First-principles data

monoclinic Ag$_{3}$CuTi$_{4}$Zr$_{4}$ (space group Cm, No. 8) / r2SCAN / Ag–neighbour distance averaged over the 12 closest atoms: 2.987 Å / Cu–neighbour distance averaged over the 12 closest atoms: 2.964 Å